We ran GW (G₀W₀@r2SCAN) on rhombohedral AgLi2InF6 (R3, rhombohedral) (in the NaLi2InF6 lattice) and found that its theoretical electronic band gap is 5.30 eV.
When W2Co3PtNi2 (Pmm2) (+1.5% uniaxial strain along [001]) is calculated with HSE06, the atomic volume is 12.0 A^3/atom.
When rhombohedral manganese(III) oxide (R-3, rhombohedral) is calculated with PBEsol+DMFT, the maximum long-time d-shell magnetic moment in the paramagnetic phase is 3.563 μB and the highest instantaneous on-site magnetic moment of the d electrons is 3.747 μB.
When rhombohedral ordered Mg0.5Hg0.5MnTe2 (R3m, rhombohedral) is calculated with PBEsol (remark: not the ground state), the C44 is 10.04 GPa, the largest atomic spin magnetic moment is 4.426 μB, the polycrystalline Poisson's ratio ν (Hill average) is 0.369, the v_L (polycrystal) is 3.189 km s⁻¹, the polycrystalline transverse sound velocity is 1.453 km s⁻¹ and the Debye temperature Θ_D from the average sound velocity is 153.3 K.